Calculated properties

Q: What does HSE06 on r2SCAN+rVV10 geometries give for an unsupported 3-cation-layer Hf0.5Zr0.5O2 (-111) slab cleaved from the monoclinic P21/c phase (alternating Hf/Zr layers, coverage of 4 H2O per 44 Å² surface cell on each side) (remark: not checked against measurements)?
A: The energy relative to the bulk monoclinic (P21/c) phase and free H2O at 0 K is -140.1 meV per cation.

Task: estimate the LDA on r2SCAN+rVV10 geometries result for a polar o-phase (Pca21) HfO2 (100) film with 6 layers of metal ions and vacuum on both sides (polar axis along c, 1 H2O adsorbed on each surface per 25 Å² cell) (remark: not checked against measurements).
Answer: energy relative to the bulk monoclinic (P21/c) phase and free H2O at 0 K 130.5 meV per cation and energy of the crystal that it was cut from relative to the bulk monoclinic (P21/c) phase 48.6 meV per cation

Q: What does PBEsol on r2SCAN+rVV10 geometries give for a substrate-free ZrO2 film 6 cation layers thick, cut parallel to the (100) plane of the non-polar Pbcn crystal (reference cell for hkl: 5.0 × 5.6 × 5.2 Å, adsorbate loading per face: 2 H2O per 29 Å²) (remark: not checked against measurements; the Pbcn crystal isn't quite a minimum)?
A: The energy relative to the bulk monoclinic (P21/c) phase and free H2O at 0 K is 110.7 meV per cation.